{"formula": "α-SnO", "case": "defect pair of a substitutional F impurity at the O site and interstitial H, charge +2, atom: O with 1 H at 0.99 Å, 3 Sn at 2.26 to 2.39 Å and 1 F at 2.51 Å, 1.0 Å from the defect", "xc": "r2SCAN ΔSCF", "remark": "such values missed their lab check", "O 1s core-level binding energy shift from the defect-free crystal [eV]": 1.80, "initial-state contribution to the O 1s core-level shift relative to the perfect crystal [eV]": 1.22, "final-state relaxation contribution to the O 1s BE shift from the perfect-lattice value [eV]": 0.58}
{"formula": "gaseous Ge(OH)(acac)", "case": "name: (acetylacetonato)(hydroxo)germanium", "xc": "binary-encounter-Bethe (BEB) theory on G0W0 levels//ωB97X-D3(BJ)", "remark": "not checked against measurements", "total cross section for ionization by electron impact at 70 eV [Å²]": 21.0, "total cross section for ionization by electron impact at 100 eV [Å²]": 20.7, "total cross section for ionization by electron impact at 200 eV [Å²]": 16.8, "total cross section for ionization by electron impact at 500 eV [Å²]": 10.0, "total cross section for ionization by electron impact at 1000 eV [Å²]": 6.10}
{"formula": "Sc diffusion along the coincidence-site-lattice interface between Rh(111) and Al-terminated α-Al2O3(0001)", "case": "3:1 heterointerface supercell, azimuthal angle 30°, misfit strain of -2.2% and -2.2% accommodated in Al2O3", "xc": "DFT-PBEsol", "remark": "the same calculation in r2SCAN missed its lab check; an idealized interface; the cell's two interfaces act on each other across the thin layer", "ΔE for moving the solute from its most stable bulk Rh site to the segregation site (negative = downhill) [eV]": -1.34}
{"formula": "amorphous multicomponent oxide with In, Ga and Zn cations in a mole ratio of 2:1:3", "case": "O atom (bonded to 1 In, 1 Ga and 1 Zn at 1.84 to 2.09 Å), pristine structure from quench run 6", "xc": "HSE06 on r2SCAN geometries", "remark": "such values missed their lab check; a learned potential made the glass", "¹⁷O quadrupole coupling C_Q (eQV_zz/h) [MHz]": 4.56}
{"formula": "gas-phase dissociative ionization e⁻ + Zr(SiH3)(NMe2)3 → Zr(SiH3)(NMe2)2⁺ + NMe2 + 2 e⁻", "xc": "B2GP-PLYP-D3(BJ)//ωB97X-D3(BJ)", "remark": "not checked against measurements", "thermochemical onset at 0 K [eV]": 9.85}
{"formula": "amorphous multicomponent oxide with In, Ga and Zn cations in a mole ratio of 3:1:2", "case": "In atom (bonded to 6 O; to 5 O without the defect; 3.94 Å from the defect) at an O vacancy (charge 0; the missing O was bonded to 4 In; nearest metals In at 2.0 Å, In at 2.1 Å, In at 2.2 Å, In at 2.6 Å and Ga at 3.5 Å)", "xc": "DFT (r2SCAN)", "remark": "such values missed their lab check, which had only other elements; a learned potential made the glass; includes a lasting rearrangement of the glass", "¹¹⁵In C_Q [MHz]": 111, "EFG tensor asymmetry": 0.76}
{"formula": "C-type Dy2O3", "case": "substitutional Ni impurity at the Dy site, Wyckoff site 8a, coordination number 6 with O ligands, mean distance 2.28 Å, optimal growth conditions for this dopant, elemental-referenced chemical potentials -1.39 eV (Ni) and -7.83 eV (Dy)", "xc": "r2SCAN with HSE06 band edges", "remark": "the guest's 4f shell is frozen; not checked against measurements", "charge-state +1 formation energy (EF at the VB maximum) [eV]": 0.59, "charge-state 0 formation energy (EF at the VB maximum) [eV]": 2.22, "charge-state -1 formation energy (EF at the VB maximum) [eV]": 4.09, "charge-state -2 formation energy (EF at the VB maximum) [eV]": 8.81, "charge-state -3 formation energy (EF at the VB maximum) [eV]": 13.91, "E_form (EF at midgap) [eV]": 1.36}
{"formula": "hydroxylated monoclinic ZrO2(-111) surface carrying 4.5 bridging OH per nm²", "case": "ordered monolayer of the aminosilane C10H17NSi (O-H* + R-SiMe2(NMe2) → O-SiMe2R* + HNMe2, R = phenyl), Γ = 2.25 molecules nm⁻², 1/cell", "xc": "optB88-vdW on rev-vdW-DF2 geometries", "remark": "this kind of calculation missed its lab check; such changes were mostly too negative", "surface-dipole contribution to the work function change on coating (vacuum-level step, no band bending) [eV]": -0.47}
{"formula": "rutile SnO2", "sg": "P42/mnm", "case": "Zn on Sn's site, charge 0, spin 1, about C2v symmetry", "xc": "DD-PBE0 on HSE06 geometries", "remark": "a lower, rearranged state exists", "combined contribution of all oxygen atoms to the net spin magnetisation [electrons]": 2.04, "combined contribution of all tin atoms to the net spin magnetisation [electrons]": -0.03, "combined contribution of all zinc atoms to the net spin magnetisation [electrons]": -0.01}
{"formula": "ZrSiO4", "sg": "I41/amd", "case": "vacancy of Si, net spin 1 μB at charge -1 and 0 μB at charge -2, in a metastable form at charge -2", "xc": "HISS", "remark": "one charge is never the lowest (negative U); such values missed their lab check", "Franck–Condon relaxation energy in charge state -1 after a vertical transition from charge state -2 [eV]": 2.40, "Franck–Condon relaxation energy in charge state -2 after a vertical transition from charge state -1 [eV]": 1.84}
{"formula": "bare Pd(111)", "case": "C atom (bonded to 2 H, O and C) of intact adsorbed EtOH, coverage 0.95 per nm²", "xc": "PBEsol ΔSCF on r2SCAN+rVV10 geometries", "C 1s BE (vs. EF, one-point calibration to experiment) [eV]": 285.75}
{"formula": "4H-SiC", "sg": "P63mc", "case": "defect pair of a substitutional Be impurity at the Si site and a substitutional Ga impurity at the Si site, lowest-energy configuration for each charge state", "xc": "HSEsol", "remark": "the spin is unsure; not checked against measurements", "V_rel (q = -1, EF = VBM) [Å3]": 3.2, "relaxation volume for q = -1, EF at the CBM [Å3]": 2.8, "∂E^f/∂ε_biax, (001) plane, tensile ε > 0, q = -1, EF = VBM [meV/%]": 15, "strain derivative of the defect formation energy for uniaxial stress along [100] (tensile strain positive), charge state -1, EF at the VBM, minimum over defect orientations [meV/%]": -55, "formation energy change per unit tensile strain under [100] uniaxial stress, highest value over orientations, q = -1, EF at the valence band maximum [meV/%]": 106}